At the PBEsol level, a stack of monoclinic HfO2(001) between TiN(111) electrodes (interface number 2) (remark: one small model of the interface; the same calculation in HSE06 failed its lab check on electron barriers) shows a hole barrier from the Fermi level to the oxide's VBM of 3.26 eV.
According to optB88-vdW//r²SCAN+rVV10, the reaction Hf(OiPr)4 → C12H27HfO4* + H* (by C-H scission; Hf(OiPr)4 = tetraisopropoxohafnium) at a full inhibitor layer of aniline (bound by aniline → C6H6N* + ½ H2; 1.9 per nm²) on clean ruthenium (0001) surface (supercell area of 1.57 nm²) (remark: not checked against measurements; an unconfirmed saddle) has a transition-state energy (relative to the separated reactants) of -0.96 eV, an activation barrier (from the adsorbed state) of 1.04 eV and a shift of the transition-state energy by the inhibitor (inhibited less uninhibited surface, each at its best site) of 1.16 eV.
According to HSE06, interstitial O in amorphous In-Ga oxide (In:Ga = 1:2) (at a site where it rests at charge 0 as a peroxide ion, with O bonded to Ga at 1.82 Å, and O bonded to Ga at 1.81 Å, Ga at 2.22 Å) (remark: a learned potential made the glass; not checked against measurements, and a related check on crystals missed; a single hole may be bound too weakly; one site in one model; includes a lasting rearrangement of the glass; a lower form of another sort isn't counted) has an effective correlation energy U of -1.45 eV.
According to LC-ωPBE-D3(BJ)/SMD//B3LYP-D4, the aqueous cleavage of the Si-Br bond of SiH3-Br by HF2⁻ (3 further explicit waters, etchant at 1 mol/L, associative path) (remark: this method missed its lab check) has a Gibbs energy of the reactant complex relative to the separated reactants (25 °C) of 29.5 kJ/mol, a Gibbs energy of the intermediate relative to the separated reactants (adduct, 25 °C) of -15.9 kJ/mol and a Gibbs energy of the product complex relative to the separated reactants (25 °C) of -40.2 kJ/mol.
According to r²SCAN, Ag migration by the interstitial mechanism in TaN (P-6m2) has a Bader charge of Ag (at the transition state) of -0.04 e, a magnetic moment of Ag (at the transition state) of 0.0 μB, a relaxation volume (at the transition state) of 28.8 Å³, a shortest Ag-N distance (at the transition state) of 1.98 Å and a shortest Ag-Ta distance (at the transition state) of 2.33 Å.
At the ωB97M-V/C-PCM//B3LYP-D4 level, neutral Si–Ge bond hydrolysis in SiH2F–GeH3 (SiGe cluster model) in water (+3 explicit H2O, pure H2O, associative) (remark: this method missed its lab check; the change with temperature is unreliable; ωB97M-V's barriers for Ge and SiGe are far above those from measured etch rates) shows a log10 of the Eyring rate per bond in s⁻¹ (80 °C, in pure water) of -0.1 and a log10 of the Eyring rate per bond in s⁻¹ (160 °C, in pure water) of 0.6.
At the LAK + Boltzmann transport with a constant mean free path level, RhBi3 (Pnma) (structure optimized with r2SCAN, axes chosen so that c > a > b) (remark: not checked against measurements; without dispersion, so weakly bound layers or chains may lie too far apart) shows a transverse orbital magnetoresistance Δρ/ρ (averaged over three axes, with field times mean free path at 100 T nm) of 2.2 %, a transverse orbital magnetoresistance Δρ/ρ (averaged over three axes, with field times mean free path at 1000 T nm) of 57 %, a longitudinal orbital magnetoresistance Δρ/ρ (averaged over three axes, with field times mean free path at 100 T nm) of 0.94 % and a longitudinal orbital magnetoresistance Δρ/ρ (averaged over three axes, with field times mean free path at 1000 T nm) of 22 %.
According to r²SCAN, a Ga atom (with a share of the trapped electrons; neighbours O at 1.84, 1.91 and 1.95 Å; nearest metal In at 2.92 Å; 2.02 Å from the defect) at an O vacancy (charge 0; the missing O was bonded to 1 In and 2 Ga; nearest metals Ga at 2.0 Å, In at 2.1 Å, Ga at 2.3 Å, In at 2.4 Å and In at 3.2 Å) in non-crystalline In-Ga oxide of metal composition In:Ga = 2:1 (remark: such values missed their lab check; a learned potential made the glass) has a quadrupole coupling C_Q of ⁷¹Ga of -14.9 MHz and a field-gradient asymmetry η of 0.58.
According to ωB97M-V//ωB97X-D3(BJ), the gas-phase dissociation Nb(SH)3⁻ (rearranged) → Nb(SH)2 + SH⁻ (remark: not checked against measurements) has a dissociation energy at 0 K of 4.36 eV.
At the CCSD(T)//ωB97X-D3(BJ) level, e + TeF2 → F + TeF+ + 2e (dissociative ionization, gas phase) (remark: not checked against measurements) shows a thermochemical threshold energy at 0 K of 12.82 eV.
At the r²SCAN+rVV10//rev-vdW-DF2 level, the reaction Cu(dmap)2* → Cu(CH3N(CH3)CH2C(CH3)O)(dmap)* + H* on Al-terminated θ-CuAl2(001) precovered with 21.9 Cu per nm² (1.83 nm² cell, dmap: 1-dimethylamino-2-propoxide) (remark: the same calculation in rev-vdW-DF2 missed its lab check on clean surfaces' barriers; the layer has a lower arrangement that the search missed; the barrier may be far too high, as the path may not begin at the reactant's lowest pose; the surface itself rearranges; the layer rearranges into a lower form than its reference; the layer is metastable) shows an energy of the transition state relative to the gas-phase reactant of -3.41 eV.
According to r²SCAN+rVV10, tricarbonyl(1,3-cyclohexadiene)ruthenium adsorbed on a full inhibitor layer of trimethoxy(propyl)silane (bound by Si(nPr)(OMe)3 + H* → SiC5H13O2* + CH4O; 2.8 per nm²), less one molecule per cell, on a-SiO2 (4.1 OH/nm²) (supercell area of 1.45 nm²) (remark: one patch of a glass that a learned potential made; the slab has a lower form) has a shortest distance from the molecule's O to an inhibitor's H of 2.47 Å, a height of the precursor's Ru above the undisturbed layer's top heavy atom of 1.4 Å and a net Bader charge of the adsorbed molecule of -0.01 e.
According to RPBE//r²SCAN+rVV10, the reaction SiH2Cl2(g) → SiH2Cl* + Cl* (dissociative adsorption) at two neighbouring top atoms (bare C and bare C) on 4H-SiC(000-1) with H on all other sites (surface supercell of 0.98 nm²) (remark: r2SCAN+rVV10 missed its lab check on barriers; a barrierless path may exist; a spin crossing wasn't calculated; its electronic state is in doubt) has an activation barrier (from the adsorbed state) of 0.49 eV, a transition-state energy (relative to the separated reactants) of 0.68 eV, a reverse barrier of 2.44 eV and an overall barrier (largest rise from any state to a later one) of 0.68 eV.
According to HSE06-D3(BJ) on r²SCAN+rVV10 geometries, one F atom on free-standing monolayer 1H-MoS2 with O in place of one S of the upper face (remark: barely checked against measurements) has a binding energy (at its deepest site, against the free atom, positive if bound) of 1.14 eV and an energy relative to ½ F2 (at its deepest site) of -0.38 eV.
According to ωB97X-D3(BJ), gaseous ScEtCl2 (name: dichloro(ethyl)scandium) has a zero-point energy of 1.791 eV.
According to transition-state theory on HSE06-D3(BJ)//r²SCAN+rVV10 with a CCSD(T) cluster correction, the etch step (*Ge)SiCl3 + Cl(g) → *Ge• + SiCl4(g) (Cl• breaking the last Si-Ge back bond, from the Si side; once the site has reacted with 2 Cl2; Ge in place of two of the site's Si neighbours) on Si(100)-(2×1), with one Cl on each dimer atom (1.18 nm² cell) (remark: this method missed its lab check on barriers; includes the strain of a crowded layer; semilocal DFT tends to lower or remove radicals' barriers) has a log10 of the rate constant of crossing the barrier in s⁻¹ (from the adsorbed state, 25 °C) of 2.8.
According to rev-vdW-DF2, SiH3SiH2 on the Si-terminated (111) facet of TiSi2 (C54 structure) after preadsorption of 4.4 CH3CH(CH3)O per nm² (A = 1.36 nm²) (remark: the surface itself rearranges; the layer rearranges into a higher form than its reference, and a lower one may exist; an adsorbed state may be short-lived; the layer has a lower arrangement that the search missed; the search may have missed a lower arrangement of the layer) has a shortest bond from adsorbate Si to surface Si of 2.40 Å, a Si-H bond length within the adsorbate of 1.50 Å and a Si-Si bond length within the adsorbate of 2.38 Å.
According to one-shot HSE06 on r²SCAN+rVV10 orbitals and geometries, a Pca2_1 ZrO2 (010) slab in vacuum (3 cation layers) (bulk P ∥ c, clean slab) (remark: not checked against measurements) has an energy of the crystal that it was cut from relative to the bulk monoclinic (P21/c) phase of 62.4 meV per cation.
At the r²SCAN+rVV10 level, the reaction O-H* + O-AlMe2* → (O)2AlMe* + CH4 (later ligand exchange; following O-H* + AlMe3 → O-AlMe2* + CH4; the grafted Al is bonded to one O and one OH of the surface) on hydroxylated α-Al2O3(0001) surface (15.3 bridging OH nm⁻²) (surface supercell of 1.37 nm²) shows a length of the new Al-O bond in the product of 1.75 Å.
According to PBE0-D3(BJ)/SMD//B3LYP-D4, the CH3C(O)OOH + Ge(OH)(GeH3)(SiH3)2 reaction yielding CH3COOH + Ge(OH)(GeH3)(SiH3)(OSiH3) in water (non-ionized species at 1 mol·L⁻¹ in pure water, solvent not modeled explicitly) (remark: checked against only a few measurements) has a Gibbs energy of reaction at 25 °C of -421.6 kJ/mol.
At the PBE0-D3(BJ)//ωB97X-D3(BJ) level, PO2I → PO2 + I (gas phase) (remark: not checked against measurements) shows a bond dissociation energy at 0 K of 2.24 eV.
According to ωB97M-V without VV10//ωB97X-D3(BJ), gaseous Rh(NMe2) (name: (dimethylamido)rhodium) has a dipole moment of 1.20 D.
According to RPBE//rev-vdW-DF2, the surface reaction Co(CO)4_ads → Co(CO)3_ads + CO_ads over Co(0001) (remark: this method puts whole depositions too far uphill; a ligand is bound by another atom than usual) has a reaction energy (each species adsorbed separately) of -0.46 eV.
According to r²SCAN+rVV10, the reaction C6H13S* → C6H12 + SH* at a full inhibitor layer of hexanethiol (bound by HexSH → C6H13S* + ½ H2; 6.1 per nm²) on clean tungsten (110) surface (supercell area of 1.48 nm²) (remark: the reference surface relaxed to a lower form; the saddle may be that of another motion) has a Bader charge of the reacting S atom at the transition state of -0.85 e and a Bader charge of the reacting H atom at the transition state of 0.15 e.
According to ωB97M-V//ωB97X-D3(BJ), the gas-phase dissociative ionization e⁻ + NiH(acac) → Ni(acac) + H⁺ + 2 e⁻ (acac: acetylacetonato) (remark: not checked against measurements) has a thermochemical threshold energy at 0 K of 15.82 eV.
According to rev-vdW-DF2 on r²SCAN+rVV10 geometries, one Y adatom on free-standing graphene with a H-saturated four-atom hole (one C and its three neighbours removed), one H per each of 6 edge atoms (remark: not checked against measurements; leaving the opening costs more) has a barrier to pass through the sheet from where it lands of 0.47 eV.
According to HSE06, Ga on Bi's site in rhombohedral Bi2Te3 (R-3m) has a distance from the Ga atom to its nearest neighbour, Te (charge 0) of 2.69 Å, a displacement of the Ga atom from the lattice site (charge 0) of 0.69 Å, a distance from the Ga atom to its nearest neighbour, Te (charge -2) of 3.02 Å and a displacement of the Ga atom from the lattice site (charge -2) of 0.04 Å.
At the r²SCAN-D4//ωB97X-D3(BJ) level, the gas-phase dissociative electron attachment e⁻ + SiH3(NEt2) → SiH3⁻ + NEt2 (remark: not checked against measurements) shows a thermochemical threshold energy at 0 K of 2.11 eV.
At the LAK on r²SCAN geometries level, an O atom (bonded to 2 In and 1 Ga; 3.93 Å from the defect) at an O vacancy holding one H (charge +1; as H on metal; the missing O was bonded to 1 In and 3 Zn; nearest metals Zn at 1.9 Å, Zn at 1.9 Å, Zn at 2.3 Å, In at 2.4 Å and Ga at 3.6 Å) in amorphous InGaZnO4 (cooled at 270 K/ps) (remark: such values missed their lab check; a learned potential made the glass) shows a quadrupole coupling C_Q of ¹⁷O of 4.64 MHz.
At the transition-state theory on rev-vdW-DF2//r²SCAN+rVV10 level, the reaction NH3(g) → NH2* + H* (dissociative adsorption) at the two atoms of one dimer (bare Ge and bare Ge) on otherwise H-terminated Ge(001)-(2×1) (surface supercell of 2.56 nm²) (remark: r2SCAN+rVV10 missed its lab check on barriers) shows a log10 of the rate of crossing the barrier in s⁻¹ (from the gas at 1 Torr, per free site, 300 °C) of 0.1, a log10 of the rate of crossing the barrier in s⁻¹ (from the gas at 1 Torr, per free site, 400 °C) of 0.4, a log10 of the rate of crossing the barrier in s⁻¹ (from the gas at 1 Torr, per free site, 500 °C) of 0.7, a log10 of the rate constant of crossing the barrier in s⁻¹ (from the adsorbed state, 300 °C) of 2.4, a log10 of the rate constant of crossing the barrier in s⁻¹ (from the adsorbed state, 400 °C) of 3.8 and a log10 of the rate constant of crossing the barrier in s⁻¹ (from the adsorbed state, 500 °C) of 4.9.
According to ωB97M(2)//PBE0-D3(BJ), the gas-phase reaction ZrEt4 + H2S → ZrEt3(SH) + C2H6 (remark: not checked against measurements; the barrier from the reactants' complex may be much higher) has an activation enthalpy at 298 K (one step, from separated reactants) of 1.1 kJ/mol.
At the rev-vdW-DF2 level, two-layer SnSe2 with antiparallel alignment and atomic planes ordered AbC AcB from bottom to top (compressive normal stress of 4 GPa across the layers, letters run bottom to top, capital letters denote anions) (remark: not checked against measurements; sensitive to the choice of valence shells) shows an interlayer spacing between the facing atomic planes of 2.451 Å.